DFT results

Formula	Space group	System	Theory	Remark	Result
reaction Ir(acac)(CO)2* + O* → Ir(CH3C(O)CC(CH3)O)(CO)2* + OH* on Ir(111) precovered with 7.4 O per nm²	-	1.61 nm² cell, acac: acetylacetonate	rev-vdW-DF2	this method missed its lab check on clean surfaces' barriers; the barrier may be far too high, as the path may not begin at the reactant's lowest pose	activation barrier from reactants adsorbed at infinite separation 2.07 eV
reaction Al(C2H5)2(acac)* → Al(C2H5)(acac)* + C2H5* on Al/Ru-terminated RuAl(110)	-	acac: acetylacetonate	harmonic transition-state theory on RPBE//rev-vdW-DF2	-	log10 of the reverse reaction rate per site in s⁻¹ at unit coverages and 300 °C 9.9; log10 of the reaction probability per gas-surface collision at 300 °C -10.5
a-InZnO (In:Zn = 5:1)	-	O atom (bonded to 3 In at 2.07 to 2.20 Å), quenched structure 6, no defects	DFT (r2SCAN)	such values missed their lab check; a learned potential made the glass	¹⁷O QCC (C_Q) 2.30 MHz; η_Q 0.64
α-Al2O3	-	(H_{i} + C_{O}) complex, net spin moment: 0 μB for charge +3, 1 μB for charge +2, metastable defect configuration for charge +2	HISS + one-dimensional multiphonon theory with HSE06 coupling	it has rearranged away from the named sites; one charge is never the lowest (negative U); the carrier changes its orbital on the way; one vibration describes it poorly; from an extrapolated curve; such values missed their lab check badly, and real capture can be far faster	direct multiphonon electron capture cross-section at 300 K, charge state +3 1.7e-14 cm²
wurtzite Al0.67Sc0.33N with Y on 16.7% of the cation sites	-	(0001) film at -2% biaxial strain, one quasi-random Al24Sc16Y8N48 cell, uniform polarization reversal through the layered hexagonal structure	r²SCAN+rVV10	this method missed its lab check; real films switch at far lower fields	intrinsic switching field from the maximum slope of the energy path, forward 31.1 MV/cm; theoretical intrinsic coercivity from the steepest slope of the polarization-reversal path, backward 31.1 MV/cm
In-Ga-Zn oxide (amorphous, 2:1:3 metal atomic ratio)	-	O atom (bonded to 2 In and 2 Zn; 2.46 Å from the defect) at an O vacancy (charge +2; the missing O was bonded to 3 In and 1 Zn; nearest metals In at 2.1 Å, In at 2.4 Å, In at 2.7 Å, Zn at 2.8 Å and Zn at 3.4 Å)	DFT (r2SCAN)	such values missed their lab check; a learned potential made the glass; includes a lasting rearrangement of the glass	¹⁷O QCC (C_Q) 3.46 MHz; η_Q 0.86
cubic NiAl	Pm-3m, #221	randomly distributed substitutional B on Al sites, Al-site fraction 24%, overall site fraction 11.8/100	DFT-PBEsol	the lattice partly rebuilt itself on relaxing; not fully relaxed	typical B–B nearest-neighbor distance 3.19 Å; typical interatomic distance from boron to the closest aluminum atom 2.47 Å; typical interatomic distance from boron to the closest nickel atom 2.04 Å; typical Al–Al nearest-neighbor distance 2.68 Å; typical interatomic distance from aluminum to the closest nickel atom 2.38 Å; typical Ni–Ni nearest-neighbor distance 2.53 Å
reaction Rh(acac)(cod)* → Rh(cod)* + acac* on Rh(211) precovered with 4.5 Si per nm²	-	1.78 nm² cell, acac: acetylacetonate, cod: 1,5-cyclooctadiene	harmonic transition-state theory on r²SCAN+rVV10//rev-vdW-DF2	the same calculation in rev-vdW-DF2 missed its lab check on clean surfaces' barriers; only an estimate, as no saddle converged; the slab's lower magnetic state isn't used; may be too fast, as any rise to the separated fragments isn't counted	decadic logarithm of the forward rate coefficient in s⁻¹ at 200 °C 9.5; decadic logarithm of the forward rate coefficient in s⁻¹ at 300 °C 10.0; decadic logarithm of the forward rate coefficient in s⁻¹ at 400 °C 10.4; log10 of the reaction probability per gas-surface collision at 300 °C 0.0
a-InGaO (In:Ga = 1:2)	-	O atom (bonded to 1 In and 2 Ga at 1.84 to 2.10 Å), quenched structure 6, no defects	DFT (r2SCAN)	such values missed their lab check; a learned potential made the glass	¹⁷O QCC (C_Q) 5.38 MHz; η_Q 0.25
cubic WN	Pm-3m, #221	point defect C_{i}, p(CH4) = p(H2) = 1 bar, assuming no compound formation	PBEsol on rescaled r²SCAN geometries	not checked against measurements	log10 of the carbon solubility (atoms per host atom) at 100 °C -10.5; log10 of the carbon solubility (atoms per host atom) at 400 °C -3.9
rock-salt PbSe	-	point defect Ag_{i}	hybrid DFT (HSE06)	-	nearest-neighbor Ag-Se distance (charge state +1) 2.69 Å
bare Ta(110) surface	-	ordered monolayer of the phosphonic acid C12H11O3P (R-PO(OH)2 → RPO3H* + ½ H2, R = biphenyl-4-yl), Γ = 4.35 molecules nm⁻², 2/cell	rev-vdW-DF2	this kind of calculation missed its lab check; such changes were mostly too negative	work function shift relative to the uncoated surface -2.51 eV
Ge	-	(F_{i} + Sn_{Ge}) complex, at the measured lattice, charge +1, C1 but nearly Cs symmetry, atom: the defect's F, with 1 Ge and 1 Sn as neighbours	DFT (r2SCAN)	-	Ge-F-Sn angle 136 °
4H-SiC	P63mc	vanadium (V, which isn't a vacancy) on Si's site next to interstitial C, 4H polytype, charge 0, spin 1/2, on the quasi-cubic site of Si, about Cs symmetry, nucleus: V with 5 C at 1.87 to 2.04 Å, part of the defect and with the most spin	DD-PBE0 on HSE06 geometries	-	N↑ − N↓ in the atom's Voronoi cell 0.651 electrons
clean rutile TiO2(110)	-	reaction H2O → OH* + H* (dissociative adsorption), 1.15 nm² simulation cell	transition-state theory on HSE06-D3(BJ)//r²SCAN+rVV10	r2SCAN+rVV10 missed its lab check on barriers; sensitive to the slab's thickness	log10 of the rate constant in s⁻¹ from the adsorbed state at 100 °C 11.1; log10 of the rate constant in s⁻¹ from the adsorbed state at 200 °C 11.4; log10 of the rate constant in s⁻¹ from the adsorbed state at 300 °C 11.6; log10 of the rate constant in s⁻¹ from the adsorbed state at 400 °C 11.7
the reaction SiBr2CH3* → SiBrCH3* + Br* on Si-terminated hexagonal MoSi2(10-11)	-	-	optB88-vdW//rev-vdW-DF2	not checked against measurements; the surface itself rearranges	ΔE_r (each adsorbed species calculated separately) -0.80 eV
monoclinic HfO2	-	(Lu_{Hf} + F_{O}) complex, O site type: 3 × Hf at mean 2.08 Å, spin polarization 0 μB at q = 0 and 1 μB at q = -1	DFT (r2SCAN)	depends on the cell's size; one charge would lose its carrier to a band; the host also self-traps holes; such energies were too low in their lab check	vertical photoluminescence energy for hole capture at charge -1 3.97 eV
elementary step Al(CH3CH(CH2)CH3)2I(ads) → Al(CH3CH(CH2)CH3)2(ads) + I(ads) on η2-CuAl(001) with Al/Cu termination, axes ordered b < c < a	-	-	harmonic transition-state theory on rev-vdW-DF2	this method missed its lab check on barriers	decadic logarithm of the forward rate coefficient in s⁻¹ at 200 °C 11.0; decadic logarithm of the forward rate coefficient in s⁻¹ at 300 °C 11.4; decadic logarithm of the forward rate coefficient in s⁻¹ at 400 °C 11.6; log10 of the reverse reaction rate per site in s⁻¹ at unit coverages and 300 °C 10.8; log10 of the reaction probability per gas-surface collision at 300 °C 0.0
GaN	-	(Fe_{Ga} + As_{N}) complex, charge +1, spin 2, about C3v symmetry, nucleus: Ga with 4 N at 1.94 to 1.95 Å, 3.25 Å from the atom with the most spin, mean of 6 alike	PBEsol on HSE06 geometries	may be spin-contaminated	⁶⁹Ga nuclear quadrupole coupling eQV_zz/h -5.52 MHz; N↑ − N↓ in the atom's Voronoi cell 0.014 electrons
oxygen vacancy (V_O) close to the interface of SnO(001) with amorphous Al2O3	-	3-coordinated site (all Al) in amorphous Al2O3, 1.5 Å away from interface 2	HISS	one site in one model; one charge is only metastable; a lower structure may be missing; the same calculation in HSE06 missed its lab check	thermodynamic charge transition level ε(+2/+1) referenced to the SnO valence band maximum -0.21 eV; thermodynamic charge transition level ε(+2/0) referenced to the SnO valence band maximum -0.24 eV
a-GaZnO (Ga:Zn = 1:1)	-	Ga atom (bonded to 4 O; 3.36 Å from the defect) at interstitial H (charge -1; as a hydroxyl; nearest metals Ga at 2.5 Å, Zn at 2.6 Å, Zn at 2.8 Å, Zn at 2.8 Å and Ga at 3.1 Å)	DFT (r2SCAN)	not checked against measurements; a learned potential made the glass; metals trap two of the electrons; includes a lasting rearrangement of the glass; without the cell's charged background, about 0.2 eV higher per unit of positive charge; with the core hole its sign may differ	Ga 1s binding energy shift in the initial-state approximation, relative to the Ga mean in the pristine film -0.12 eV; Ga 1s binding energy shift in the initial-state approximation, relative to the same atom without the defect -0.20 eV
amorphous InGaZnO4 with a low mass density of 4.75 g cm⁻³	-	H atom (no metal; nearest O at 2.91 and 3.33 Å; H at 0.747 Å) at an O vacancy with two H 3.0 Å away (charge +1; as H2; the missing O was bonded to 1 Ga and 2 Zn; the metals nearest to the vacant site are Ga at 1.8 Å, Zn at 2.6 Å, Zn at 2.8 Å, In at 3.1 Å and Ga at 3.7 Å)	HSE06 on r²SCAN geometries	not checked against measurements; a learned potential made the glass; the structure isn't a minimum in HSE06; this form is never the stable one in HSE06	¹H isotropic hyperfine parameter a 2.6 MHz; smallest-magnitude eigenvalue of the ¹H hyperfine matrix 1.0 MHz; principal value of A(¹H) with the second-largest magnitude 1.5 MHz; largest-magnitude principal value of the ¹H hyperfine tensor 5.3 MHz
In-Ga-Zn oxide (amorphous, 1:4:1 metal atomic ratio)	-	Zn atom (neighbours O at 1.90, 1.96, 1.98 and 2.10 Å; nearest metal Ga at 2.89 Å; 2.66 Å from the defect) at an O vacancy (charge +2; the missing O was bonded to 2 Ga and 1 Zn; nearest metals Ga at 1.6 Å, Ga at 2.4 Å, Zn at 2.7 Å, Ga at 3.0 Å and Ga at 3.5 Å)	DFT (r2SCAN)	not checked against measurements; a learned potential made the glass; includes a lasting rearrangement of the glass; without the cell's charged background, about 0.2 eV higher per unit of positive charge; with the core hole its sign may differ	Zn 1s binding energy shift in the initial-state approximation, relative to the Zn mean in the pristine film 0.69 eV; Zn 1s binding energy shift in the initial-state approximation, relative to the same atom without the defect 1.01 eV
reaction AlH3(N(CH3)3)* → AlH3* + N(CH3)3* on Al/Co-terminated CoAl(110) precovered with 3.3 PF3 per nm²	-	periodic surface cell of 0.91 square nanometres	r²SCAN+rVV10//rev-vdW-DF2	the same calculation in rev-vdW-DF2 missed its lab check on clean surfaces' barriers; no saddle, and the path may rise further; the slab's lower magnetic state isn't used	forward barrier on the proposed reaction coordinate, measured from the adsorbed reactant 1.20 eV; top of the proposed energy profile, with the gas-phase reactant as the zero of energy -2.72 eV